{"formula": "tetragonal ordered AlSb0.5As0.5", "sg": "P-4m2, no. 115", "case": "Zn interstitial defect, ordered alloy", "xc": "G0W0 from r2SCAN + r2SCAN+rVV10 relaxation energies", "remark": "a lower state may be missing; spin-orbit coupling matters here, and is left out; not converged with the cell's size; not checked against measurements", "double donor level (2+/+) above Ev [eV]": 0.48, "donor level (+/0) above Ev [eV]": 1.03}
{"formula": "monoclinic indium gallium zinc oxide", "sg": "P2/m, no. 10", "case": "Zn vacancy next to a Mg-on-Zn substitution, cation-ordered cell, M = 1 μB at charge +1, M = 0 μB at charge 0", "xc": "DD-r2SCAN", "remark": "one charge is never the lowest (negative U)", "donor level (+/0) above Ev [eV]": 1.86, "donor ionization energy (+/0) [eV]": 2.22}
{"formula": "zinc-blende AlP", "sg": "F-43m", "case": "Rh on Al's site", "xc": "HSE", "remark": "less sure for a partly filled d or f shell; a charge may not be stable", "double donor level (2+/+) above Ev [eV]": 0.06, "double donor level (2+/+) below Ec [eV]": 2.22}
{"formula": "wurtzite aluminium nitride", "sg": "P6_3mc, no. 186", "case": "O interstitial defect, total spin moment of 1 μB in the -1 charge state and 0 μB in the -2 charge state, with a metastable structure in the -1 charge state", "xc": "r²SCAN", "remark": "one charge is never the lowest (negative U); this method missed its lab check", "double acceptor level (-/2-) above Ev [eV]": 1.93, "double acceptor level (-/2-) below Ec [eV]": 2.97}
{"formula": "4H-carborundum", "sg": "P6_3mc, no. 186", "case": "P-on-C substitution next to a Cl-on-C substitution, minimum-energy configuration at every charge state", "xc": "HSE", "remark": "the pair may not be bound; its two charges lie on unlike sites or axes; not checked against measurements", "donor level (+/0) above Ev [eV]": 2.45, "rate of change with pressure of ET − EV for the (+1/0) level [meV/GPa]": 6, "rate of change with pressure of EC − ET for the (+1/0) level [meV/GPa]": -4}
{"formula": "O-site N dopant in amorphous InGaZnO (In/Ga/Zn = 2/1/3)", "case": "substituting an O whose pristine bonds were Ga 1.86 Å, Zn 1.95 Å, Ga 1.95 Å", "xc": "r²SCAN", "remark": "a learned potential made the glass; not checked against measurements, and a related check on crystals missed; one site in one model", "transition level (+/-) above Ev [eV]": 0.73}
{"formula": "zircon (ZrSiO4)", "case": "La-on-Zr substitution next to a F-on-O substitution, minimum-energy configuration at every charge state", "xc": "HSE", "remark": "not checked against measurements", "donor level (+/0) above Ev [eV]": 0.26, "rate of change with pressure of ET − EV for the (+1/0) level [meV/GPa]": -6, "rate of change with pressure of EC − ET for the (+1/0) level [meV/GPa]": 34}
{"formula": "monoclinic hafnium(IV) oxide", "case": "W interstitial defect, M_tot = 1 μ_B at q = +1, M_tot = 0 μ_B at q = 0", "xc": "HSE", "remark": "the spin is unsure", "donor level (+/0) above Ev [eV]": 4.46, "donor ionization energy (+/0) [eV]": 1.26}
{"formula": "Hf substitutional at the Se site of freestanding single-layer 2H-MoSe2", "xc": "r2SCAN+rVV10", "remark": "such values missed their lab check", "donor level (+/0) above Ev [eV]": 0.07, "donor ionization energy (+/0) [eV]": 1.50, "vacuum-aligned ε(+1/0) [eV]": -5.51}
{"formula": "Se on S's site beside a vacancy of S in the same plane in free-standing monolayer 2H-WS2", "xc": "rev-vdW-DF2", "remark": "such values missed their lab check", "acceptor ionization energy (0/-) [eV]": 1.74, "acceptor level (0/-) below Ec [eV]": 0.12, "vacuum-aligned ε(0/-1) [eV]": -4.19}
{"formula": "rutile tin(IV) oxide", "case": "In-on-Sn substitution next to an In-on-Sn substitution, minimum-energy configuration at every charge state", "xc": "DD-r2SCAN", "remark": "not checked against measurements", "acceptor ionization energy (0/-) [eV]": 1.25, "rate of change with pressure of ET − EV for the (0/-1) level [meV/GPa]": -4, "rate of change with pressure of EC − ET for the (0/-1) level [meV/GPa]": 58}
{"formula": "BN", "sg": "F-43m", "case": "Be on B's site next to a vacancy of N, in its lowest form at each charge", "xc": "r²SCAN", "remark": "not checked against measurements", "double donor level (2+/+) above Ev [eV]": 0.41, "rate of change with pressure of ET − EV for the (+2/+1) level [meV/GPa]": -17, "rate of change with pressure of EC − ET for the (+2/+1) level [meV/GPa]": 20}
{"formula": "MgZnSe2", "sg": "P-4m2", "case": "Er on Zn's site, an ordered alloy", "xc": "HSE06 + a hydrogenic model with r2SCAN's band mass", "remark": "the host's gap may be too narrow; this method missed its lab check; 4f levels left out", "donor level (+/0) above Ev [eV]": 2.90, "donor ionization energy (+/0) [eV]": 0.04}
{"formula": "diamond cubic Si", "sg": "Fd-3m", "case": "Bi on Si's site next to Te on Si's site, net spin 0 μB at charge +3 and 1 μB at charge +2", "xc": "HSE", "remark": "one charge is never the lowest (negative U); the pair isn't bound at some charges", "triple donor level (3+/2+) above Ev [eV]": 0.15, "triple donor level (3+/2+) below Ec [eV]": 0.99}
{"formula": "alpha-quartz SiO2", "sg": "P3221", "case": "C on O's site next to F on O's site, net spin 1 μB at charge +2 and 0 μB at charge +1, in a metastable form at charge +1", "xc": "DD-r2SCAN", "remark": "one charge is never the lowest (negative U); a lower electronic state was found; the pair isn't bound at some charges", "double donor level (2+/+) above Ev [eV]": 4.35, "double donor level (2+/+) below Ec [eV]": 6.23}
{"formula": "cristobalite-like GeSe2", "sg": "I-42d", "case": "C on Se's site", "xc": "G0W0 from r2SCAN + r2SCAN+rVV10 relaxation energies", "remark": "a charge may not be stable; not converged with the cell's size; not checked against measurements", "double donor level (2+/+) above Ev [eV]": 0.28}